Computed values

Compound & Case & Theory & Remark & Result \\
\hline
gaseous SnHBr3 & name: tribromohydridotin & binary-encounter-Bethe (BEB) theory on G0W0 levels//ωB97X-D3(BJ) & this method missed its lab check & peak total electron-impact ionisation cross-section 16.8 Å² \\
gaseous ScH(vinyl)2 & name: hydridodivinylscandium & binary-encounter-Bethe (BEB) theory on G0W0 levels//ωB97X-D3(BJ) & not checked against measurements & peak total electron-impact ionisation cross-section 15.2 Å²; electron impact energy at maximum σ_ion 69 eV \\
gaseous SnF(NH2) & name: amidofluorotin & binary-encounter-Bethe (BEB) theory on G0W0 levels//ωB97X-D3(BJ) & this method missed its lab check & peak total electron-impact ionisation cross-section 7.91 Å² \\
gaseous SnMe3(SMe) & name: (methanethiolato)trimethyltin & binary-encounter-Bethe (BEB) theory on G0W0 levels//ωB97X-D3(BJ) & this method missed its lab check & peak total electron-impact ionisation cross-section 21.6 Å² \\
gaseous SiHF & name: fluorosilylene & binary-encounter-Bethe (BEB) theory on G0W0 levels//ωB97X-D3(BJ) & this method missed its lab check & peak total electron-impact ionisation cross-section 4.79 Å² \\
gaseous AlF3(py) & name: trifluoro(pyridine)aluminium & binary-encounter-Bethe (BEB) theory on G0W0 levels//ωB97X-D3(BJ) & this method missed its lab check & peak total electron-impact ionisation cross-section 17.5 Å² \\
gaseous Ru(allyl)Br(CO)2 & name: (allyl)bromodicarbonylruthenium & binary-encounter-Bethe (BEB) theory on G0W0 levels//ωB97X-D3(BJ) & not checked against measurements & peak total electron-impact ionisation cross-section 24.2 Å²; electron impact energy at maximum σ_ion 74 eV \\
gaseous V(SiMe3)Cl3 & name: trichloro(trimethylsilyl)vanadium & binary-encounter-Bethe (BEB) theory on Hartree-Fock orbitals with an ωB97M-V threshold & not checked against measurements & peak total electron-impact ionisation cross-section 23.2 Å²; electron impact energy at maximum σ_ion 74 eV \\
gaseous VCl3(SMe) & name: trichloro(methanethiolato)vanadium & binary-encounter-Bethe (BEB) theory on G0W0 levels//ωB97X-D3(BJ) & not checked against measurements & peak total electron-impact ionisation cross-section 20.5 Å²; electron impact energy at maximum σ_ion 70 eV \\
gaseous ScF3 & name: scandium trifluoride & binary-encounter-Bethe (BEB) theory on G0W0 levels//ωB97X-D3(BJ) & not checked against measurements & peak total electron-impact ionisation cross-section 6.89 Å²; electron impact energy at maximum σ_ion 112 eV \\
gaseous Co(vtms)(CO)2(NO) & name: dicarbonyl(nitrosyl)(vinyltrimethylsilane)cobalt & binary-encounter-Bethe (BEB) theory on Hartree-Fock orbitals with an ωB97M-V threshold & not checked against measurements; its ionization threshold is unsure; spin-contaminated & peak total electron-impact ionisation cross-section 25.4 Å²; electron impact energy at maximum σ_ion 87 eV \\
gaseous AlClBr2 & name: dibromochloroaluminium & binary-encounter-Bethe (BEB) theory on Hartree-Fock orbitals with an ωB97M-V threshold & this method missed its lab check & peak total electron-impact ionisation cross-section 13.0 Å² \\
gaseous AsH2Br & name: bromoarsine & binary-encounter-Bethe (BEB) theory on G0W0 levels//ωB97X-D3(BJ) & this method missed its lab check & peak total electron-impact ionisation cross-section 9.41 Å² \\
gaseous RuMeCl & name: chloro(methyl)ruthenium & binary-encounter-Bethe (BEB) theory on G0W0 levels//ωB97X-D3(BJ) & not checked against measurements; a ground state's spin is unsure & peak total electron-impact ionisation cross-section 12.9 Å²; electron impact energy at maximum σ_ion 70 eV \\
gaseous [AlH3]2 & name: aluminium trihydride dimer & binary-encounter-Bethe (BEB) theory on G0W0 levels//ωB97X-D3(BJ) & this method missed its lab check & peak total electron-impact ionisation cross-section 8.80 Å² \\
gaseous SeMe(NCO) & name: (isocyanato)(methyl)selenium & binary-encounter-Bethe (BEB) theory on G0W0 levels//ωB97X-D3(BJ) & this method missed its lab check & peak total electron-impact ionisation cross-section 11.9 Å² \\